Computed values

orthorhombic BeRb2Se2 (Ibam); r2SCAN+rVV10; net magnetic moment μ 0.00 μB per atom
HfZrS6 (Pm); HSE06+D3; net magnetic moment μ 0.00 μB per atom
Sn3AsBr3 (R3m); r2SCAN+rVV10; net magnetic moment μ 0.00 μB per atom
monoclinic SnCs2GeBr6 (P21/m); r2SCAN; net magnetic moment μ 0.00 μB per atom